crystal & space group & system & method & remark & unstable stacking fault energy (relaxed only along the normal) [mJ/m²] & fraction of the slip at the energy's maximum (relaxed only along the normal) \\
\hline
Pt & Fm-3m & slip by 1/6[11-2] on (111), under 3% tensile strain along the plane's normal, counting the work against that constant stress & r2SCAN & not checked against measurements; the energy rises all the way to the end & 247 & 1 \\